| compound | symmetry | theory | result |
|---|---|---|---|
| Rb2Bi4Se7 | P21/m | r2SCAN | D_calc 6.11 g/cm³; ΔE vs. competing phases -1 meV per atom; crystal binding energy relative to isolated atoms 2.91 eV per atom |
| cubic actinium iridium oxide (Ac4Ir6O19) | I23, No. 197 | r2SCAN | D_calc 10.11 g/cm³; ΔE vs. competing phases -15 meV per atom; crystal binding energy relative to isolated atoms 5.75 eV per atom |
| cubic lanthanum thallium oxide (La3TlO) | Pm-3m, No. 221 | r2SCAN+rVV10 | D_calc 8.19 g/cm³; ΔE vs. competing phases -60 meV per atom; crystal binding energy relative to isolated atoms 5.15 eV per atom; DOS(EF) 0.57 per eV per atom |
| trigonal magnesium manganese niobium oxide (Mg2Mn2Nb2O9) | P-3c1, No. 165 | r2SCAN | D_calc 4.85 g/cm³; ΔE vs. competing phases -3 meV per atom; crystal binding energy relative to isolated atoms 5.94 eV per atom |